clean Pd(111) surface, C atom (bonded to N and 2 C, and to Pd of the surface) of intact adsorbed aniline, surface coverage 0.95 nm⁻² | r2SCAN on r2SCAN+rVV10 geometries | initial-state Bader charge of C (no core hole) 0.40 e | C Bader charge (core-hole state, incl. hole charge) -0.77 e | increase in the adsorbate's Bader electron population with the core hole (an overestimate of the charge transfer) 0.89
Ru(0001), with a quarter layer of O in hcp hollows (2×2), band of the antisymmetric Ru-O stretch of O bonded to In and three Ru (2 modes per cell) at the reacting site after the step InMe3 → InMe2* + Me*, 1.0 nm² cell | r2SCAN+rVV10 (remark: such values missed their lab check in r2SCAN+rVV10; the product may have lower forms) | ω_harm (intensity-weighted mean) 381 1/cm | ω_harm (D in place of H) 380 1/cm